Computed values

Task: estimate the PBE+SOC result for Ti2ZrTa2Si5 (space group R3m) (remark: doubtful: it includes the strain energy of another functional's geometry).
Answer: formation energy -0.34 eV atom⁻¹

Task: estimate the DFT-LDA result for WC-type NbN (space group P-6m2).
Answer: formation energy -1.58 eV atom⁻¹
In experiments on NbN (phase not stated), the formation enthalpy is -235.1 kJ/mol (298 K).

Q: What does GGA-PBE give for PtCoGeSi (space group Pm)?
A: The formation energy is -0.45 eV atom⁻¹.

Q: What does DFT-LDA give for Ni2Pd2SiGe3 (space group Pm) (remark: doubtful: it includes the strain energy of another functional's geometry)?
A: The formation energy is -0.40 eV atom⁻¹.

Q: What does GGA-PBEsol give for Al2GaScN4 (space group P4mm) (remark: doubtful: it includes the strain energy of another functional's geometry)?
A: The formation energy is -1.15 eV atom⁻¹.

Task: estimate the r2SCAN meta-GGA result for HgCs2Te (space group Fm-3m).
Answer: formation energy -0.93 eV atom⁻¹

Task: estimate the r2SCAN meta-GGA result for calcio-olivine (Ca2SiO4).
Answer: formation energy -3.35 eV atom⁻¹
Measurements on it find a formation enthalpy of -554 kcal/mol (Ca-olivine).

Task: estimate the GGA-PBE result for Cd3SSeTe (space group P3m1).
Answer: formation energy -0.54 eV atom⁻¹

Q: What does GGA-PBEsol give for LaAgOTe (space group P3m1)?
A: The formation energy is -1.52 eV atom⁻¹.

Q: What does TPSS give for Nb3Ta2P5 (space group C2/m) (remark: doubtful: it includes the strain energy of another functional's geometry)?
A: The formation energy is -0.56 eV atom⁻¹.

Q: What does GGA-PBE give for HfSi3O8 (space group C2)?
A: The formation energy is -2.76 eV atom⁻¹.

Q: What does MACE-MPA-0 (machine-learned potential) give for AlInPAs (space group Pmm2)?
A: The formation energy is -0.38 eV atom⁻¹.